When an O vacancy holding one H (charge 0; as H on metal; the missing O was bonded to 3 Ga; nearest metals Ga at 1.6 Å, Ga at 1.9 Å, Ga at 2.3 Å, In at 3.3 Å and In at 3.7 Å) in a-In-Ga-O (cation ratio In:Ga = 1:2) is calculated with r²SCAN (remark: not checked against measurements; a learned potential made the glass; it may ionize in a larger cell; this form is never the stable one in HSE06), the standard deviation of the complete electron paramagnetic resonance line shape from hyperfine coupling to indium, gallium and hydrogen nuclei is 82.0 mT, the rms width of the whole ESR spectrum from In, Ga and H hyperfine coupling with the dominant nucleus omitted is 38.5 mT and the fractional spin participation ratio in a supercell of approximately 180 atoms is 0.042.
When an O vacancy holding one H (charge 0; as H on metal; the missing O was bonded to 3 Ga; nearest metals Ga at 1.7 Å, Ga at 1.9 Å, Ga at 2.2 Å, Ga at 3.0 Å and Zn at 3.4 Å) in a-InGaZnO4 (cooling rate 3 K/ps) is calculated with r²SCAN (remark: not checked against measurements; a learned potential made the glass; this form is never the stable one in HSE06), the standard deviation of the complete electron paramagnetic resonance line shape from hyperfine coupling to indium, gallium and hydrogen nuclei is 63.0 mT, the rms width of the whole ESR spectrum from In, Ga and H hyperfine coupling with the dominant nucleus omitted is 30.0 mT and the fractional spin participation ratio in a supercell of approximately 170 atoms is 0.062.
When an O vacancy holding one H (charge 0; as H on metal; the missing O was bonded to 2 Ga and 1 Zn; nearest metals Ga at 1.5 Å, Zn at 2.0 Å, In at 3.0 Å, Zn at 3.2 Å and Zn at 3.3 Å) in amorphous In-Ga-Zn-O (In:Ga:Zn = 1:1:2) is calculated with HSE06 on r2SCAN geometries (remark: not checked against measurements; a learned potential made the glass; this form is never the stable one in HSE06), the standard deviation of the complete electron paramagnetic resonance line shape from hyperfine coupling to indium, gallium and hydrogen nuclei is 137.1 mT, the rms width of the whole ESR spectrum from In, Ga and H hyperfine coupling with the dominant nucleus omitted is 10.6 mT and the fractional spin participation ratio in a supercell of approximately 160 atoms is 0.024.